According to HSE06 on r²SCAN geometries, an O atom (bonded to 2 Ga and 2 Zn; 3.50 Å from the defect) at interstitial H (charge +1; as a hydroxyl; nearest metals Ga at 2.4 Å, Ga at 2.4 Å, Zn at 2.4 Å, Ga at 2.7 Å and Zn at 2.8 Å) in non-crystalline In–Ga–Zn oxide with [In]:[Ga]:[Zn] = 1:2:1 (remark: such values missed their lab check; a learned potential made the glass; the sign means little, as η is near 1) has a ¹⁷O quadrupole coupling constant (C_Q) of -2.44 MHz.